Calculated properties

4H-SiC, complex formed by a carbon-on-silicon antisite and substitutional vanadium on the silicon site, 4H polytype, charge 0, spin 1/2, on the quasi-cubic site of Si and the quasi-cubic site of Si, about C1 symmetry, nucleus: V with 4 C at 1.96 to 1.99 Å, part of the defect and with the most spin / DD-PBE0 on HSE06 geometries (remark: transition-metal guests' couplings missed their lab check; the orbital term is left out, and may be large) / isotropic ⁵¹V hyperfine coupling constant: -51.7 MHz / ⁵¹V anisotropic hyperfine coupling constant b (A_∥ = A_iso + 2b): 84.7 MHz